Computed values

We ran r2SCAN+rVV10 on RaAg2SnS4 (radium silver tin sulfide) (I222) and found that its EFG tensor eigenvalue Vzz for Ag is -15.8 ×10²¹ V/m², its quadrupole asymmetry parameter for silver is 0.39, its EFG tensor eigenvalue Vzz for Ra is 6.28 ×10²¹ V/m², its quadrupole asymmetry parameter for radium is 0.91, its EFG tensor eigenvalue Vzz for Sn is 0.27 ×10²¹ V/m² and its quadrupole asymmetry parameter for tin is 0.17.

We ran r2SCAN meta-GGA on YMgNi intermetallic (C2/m) and found that its EFG tensor eigenvalue Vzz for Ni is -3.85 ×10²¹ V/m², its quadrupole asymmetry parameter for nickel is 0.74, its magnitude of CQ(Ni) is 15.1 MHz and its maximum nickel nuclear quadrupole resonance (NQR) frequency is 8.20 MHz.